SrCO3 (space group R3m, No. 160) by r2SCAN => magnetization M 0.0 μ_B/atom
Na3AuO2 (space group Ibam, No. 72) by r2SCAN => volumetric mass density 5.70 g/cc, decomposition energy ΔEd (compound minus competing phases) -57 meV/atom, E_coh per atom 3.26 eV/atom
K2RuS2 (space group Immm, No. 71) by r2SCAN => largest atomic magnetic moment 1.30 Bohr magnetons, μ0M 0.00 T, energy of the lowest non-ferromagnetic order relative to the ferromagnetic state -116.7 meV per magnetic atom
Li2Tl2GeTe4 (space group Fmm2, No. 42) by r2SCAN+rVV10 => magnetization M 0.0 μ_B/atom
Rb2CrBr2Cl2 (space group Cmce, No. 64) by r2SCAN+rVV10 (remark: the magnetic order is undecided) => largest atomic magnetic moment 3.46 Bohr magnetons, μ0M 0.22 T, energy of the lowest non-ferromagnetic order relative to the ferromagnetic state 0.0 meV per magnetic atom
Li2Fe2OSe3 (space group Pc) by r2SCAN => E_f -1.0 eV/atom
NiO (space group Fm-3m) by r2SCAN+U => energy of the lowest non-ferromagnetic order relative to the ferromagnetic state -109.6 meV per magnetic atom
V3O4 (space group Fdd2) by r2SCAN+U => largest atomic magnetic moment 1.70 Bohr magnetons, μ0M 0.00 T, magnitude of the spin polarization at the Fermi level 0.0 %, energy of the lowest non-ferromagnetic order relative to the ferromagnetic state -97 meV per magnetic atom
NiRhZn2 (space group Fm-3m, No. 225) by r2SCAN => E_f -0.4 eV/atom
BaNiCrF7 (space group Imma, No. 74) by PBE => computed electronic band gap 1.1 eV
Ca3Bi6Te2Cl8 (space group C2/m, No. 12) by r2SCAN+rVV10 => mean atomic volume 31 Å^3/atom
Th2Ni2In (space group Cmmm, No. 65) by r2SCAN => volumetric mass density 10.48 g/cc, decomposition energy ΔEd (compound minus competing phases) 13 meV/atom, E_coh per atom 5.23 eV/atom, DOS at the Fermi level 0.75 per eV per atom
CsCuO (space group Cmcm, No. 63) by HSE06 => computed minimum vertical gap between the valence and conduction bands 2.22 eV
LiZnAs (space group P63mc) by r2SCAN => computed electronic band gap 1.1 eV [experimental value: LiZnAs (F-43m): band gap 1.5 eV (direct)]
K3As7 (space group P1, No. 1) by r2SCAN+rVV10 => E_f -0.4 eV/atom
Ti2Rh2In (space group P4/mbm, No. 127) by r2SCAN => volumetric mass density 8.50 g/cc, decomposition energy ΔEd (compound minus competing phases) 25 meV/atom, E_coh per atom 5.22 eV/atom, DOS at the Fermi level 0.77 per eV per atom